DFT results

When ZnRhLa3 in C2/m is calculated with r2SCAN meta-GGA, the states at the Fermi level per eV per atom of its element (La 5d) is 0.80, the states at the Fermi level per eV per atom of its element (La 4f) is 0.097, the states at the Fermi level per eV per atom of its element (Rh 4d) is 0.20 and the states at the Fermi level per eV per atom of its element (Zn 3d) is 0.012.

We ran r2SCAN meta-GGA on UPtSn in P-62m and found that its states at the Fermi level per eV per atom of its element (U 6d) is 0.36, its states at the Fermi level per eV per atom of its element (U 5f) is 0.71, its states at the Fermi level per eV per atom of its element (Pt 5d) is 0.15, its states at the Fermi level per eV per atom of its element (Sn 5s) is 0.040 and its states at the Fermi level per eV per atom of its element (Sn 5p) is 0.18.

We ran r2SCAN meta-GGA on Ni4Ti3Mg in R-3m and found that its states at the Fermi level per eV per atom of its element (Ti 3d) is 1.02 and its states at the Fermi level per eV per atom of its element (Ni 3d) is 0.46.

We ran r2SCAN meta-GGA on Mn4Pt15Sn in P4/mmm and found that its states at the Fermi level per eV per atom of its element (Mn 3d) is 0.19, its states at the Fermi level per eV per atom of its element (Pt 5d) is 0.74, its states at the Fermi level per eV per atom of its element (Sn 5s) is 0.10 and its states at the Fermi level per eV per atom of its element (Sn 5p) is 0.12.

When GaSc2Ge2 in Immm is calculated with r2SCAN meta-GGA, the states at the Fermi level per eV per atom of its element (Sc 3d) is 0.72, the states at the Fermi level per eV per atom of its element (Ga 4s) is 0.052, the states at the Fermi level per eV per atom of its element (Ga 4p) is 0.19, the states at the Fermi level per eV per atom of its element (Ge 4s) is 0.021 and the states at the Fermi level per eV per atom of its element (Ge 4p) is 0.19.

When Gd2Co2Br in P-6m2 is calculated with r2SCAN meta-GGA, the states at the Fermi level per eV per atom of its element (Gd 5d) is 1.01, the states at the Fermi level per eV per atom of its element (Gd 4f) is 0.026, the states at the Fermi level per eV per atom of its element (Co 3d) is 1.43 and the states at the Fermi level per eV per atom of its element (Br 4p) is 0.064.

We ran r²SCAN+rVV10 on Bi3Gd5 in Pnma and found that its states at the Fermi level per eV per atom of its element (Gd 5d) is 0.43, its states at the Fermi level per eV per atom of its element (Gd 4f) is 0.017, its states at the Fermi level per eV per atom of its element (Bi 6s) is 0.003 and its states at the Fermi level per eV per atom of its element (Bi 6p) is 0.066.

When Ag6Ga in R-3 is calculated with r2SCAN meta-GGA, the states at the Fermi level per eV per atom of its element (Ag 4d) is 0.045, the states at the Fermi level per eV per atom of its element (Ga 4s) is 0.094 and the states at the Fermi level per eV per atom of its element (Ga 4p) is 0.54.

We ran r²SCAN+rVV10 on Sr2CaYTe4 in P2/m and found that its states at the Fermi level per eV per atom of its element (Sr 4d) is 0.32, its states at the Fermi level per eV per atom of its element (Ca 3d) is 0.22, its states at the Fermi level per eV per atom of its element (Y 4d) is 1.12, its states at the Fermi level per eV per atom of its element (Te 5s) is 0.002 and its states at the Fermi level per eV per atom of its element (Te 5p) is 0.039.

When La8As3SeS4 in R-3m is calculated with r²SCAN+rVV10, the states at the Fermi level per eV per atom of its element (La 5d) is 0.50, the states at the Fermi level per eV per atom of its element (La 4f) is 0.10, the states at the Fermi level per eV per atom of its element (As 4s) is 0.001, the states at the Fermi level per eV per atom of its element (As 4p) is 0.072, the states at the Fermi level per eV per atom of its element (Se 4p) is 0.053 and the states at the Fermi level per eV per atom of its element (S 3p) is 0.041.

We ran r²SCAN+rVV10 on BaAg5S4 in P-1 and found that its states at the Fermi level per eV per atom of its element (Ag 4d) is 0.25, its states at the Fermi level per eV per atom of its element (Ba 5d) is 0.065 and its states at the Fermi level per eV per atom of its element (S 3p) is 0.72.

When Ti8CaS16 in P-3m1 is calculated with r²SCAN+rVV10, the states at the Fermi level per eV per atom of its element (Ca 3d) is 0.073, the states at the Fermi level per eV per atom of its element (Ti 3d) is 1.05 and the states at the Fermi level per eV per atom of its element (S 3p) is 0.11.

We ran r2SCAN meta-GGA on Sn2In2Ag3 in C2/m and found that its states at the Fermi level per eV per atom of its element (Ag 4d) is 0.054, its states at the Fermi level per eV per atom of its element (In 5s) is 0.12, its states at the Fermi level per eV per atom of its element (In 5p) is 0.31, its states at the Fermi level per eV per atom of its element (Sn 5s) is 0.097 and its states at the Fermi level per eV per atom of its element (Sn 5p) is 0.39.

We ran r2SCAN meta-GGA on Pd3Au2Sn2 in C2/m and found that its states at the Fermi level per eV per atom of its element (Pd 4d) is 0.25, its states at the Fermi level per eV per atom of its element (Au 5d) is 0.096, its states at the Fermi level per eV per atom of its element (Sn 5s) is 0.12 and its states at the Fermi level per eV per atom of its element (Sn 5p) is 0.41.

When RhMg2Li in Fm-3m is calculated with r2SCAN meta-GGA, the states at the Fermi level per eV per atom of its element (Rh 4d) is 0.35.

When AlTh2 in I4/mcm is calculated with r2SCAN meta-GGA, the states at the Fermi level per eV per atom of its element (Th 6d) is 0.79, the states at the Fermi level per eV per atom of its element (Th 5f) is 0.23 and the states at the Fermi level per eV per atom of its element (Al 3p) is 0.44.

We ran r2SCAN meta-GGA on Ca2Mn2Si2C in C2/m and found that its states at the Fermi level per eV per atom of its element (Ca 3d) is 0.12, its states at the Fermi level per eV per atom of its element (Mn 3d) is 0.35, its states at the Fermi level per eV per atom of its element (Si 3p) is 0.080 and its states at the Fermi level per eV per atom of its element (C 2p) is 0.090.

When GaPt4Sb in P4/mmm is calculated with r2SCAN meta-GGA, the states at the Fermi level per eV per atom of its element (Pt 5d) is 0.22, the states at the Fermi level per eV per atom of its element (Ga 4s) is 0.057, the states at the Fermi level per eV per atom of its element (Ga 4p) is 0.23, the states at the Fermi level per eV per atom of its element (Sb 5s) is 0.050 and the states at the Fermi level per eV per atom of its element (Sb 5p) is 0.30.

When TaTe5 in Cmcm is calculated with r²SCAN+rVV10, the states at the Fermi level per eV per atom of its element (Ta 5d) is 0.79, the states at the Fermi level per eV per atom of its element (Te 5s) is 0.019 and the states at the Fermi level per eV per atom of its element (Te 5p) is 0.37.

We ran r2SCAN meta-GGA on Zn3AgMg2 in R-3m and found that its states at the Fermi level per eV per atom of its element (Ag 4d) is 0.029 and its states at the Fermi level per eV per atom of its element (Zn 3d) is 0.005.

We ran r2SCAN meta-GGA on Rh2V3Nb3 in R32 and found that its states at the Fermi level per eV per atom of its element (Nb 4d) is 0.41, its states at the Fermi level per eV per atom of its element (V 3d) is 0.78 and its states at the Fermi level per eV per atom of its element (Rh 4d) is 0.33.

When Ti4TaAl5 in P4/mmm is calculated with r2SCAN meta-GGA, the states at the Fermi level per eV per atom of its element (Ti 3d) is 1.24, the states at the Fermi level per eV per atom of its element (Ta 5d) is 0.62 and the states at the Fermi level per eV per atom of its element (Al 3p) is 0.17.

When AlNi2Sc2 in Immm is calculated with r2SCAN meta-GGA, the states at the Fermi level per eV per atom of its element (Sc 3d) is 0.61, the states at the Fermi level per eV per atom of its element (Ni 3d) is 0.41 and the states at the Fermi level per eV per atom of its element (Al 3p) is 0.61.

We ran r²SCAN+U on SnFe2Ba3O9 in P-3m1 and found that its states at the Fermi level per eV per atom of its element (Ba 5d) is 0.008, its states at the Fermi level per eV per atom of its element (Fe 3d) is 0.081, its states at the Fermi level per eV per atom of its element (Sn 5s) is 0.003, its states at the Fermi level per eV per atom of its element (Sn 5p) is 0.009 and its states at the Fermi level per eV per atom of its element (O 2p) is 0.27.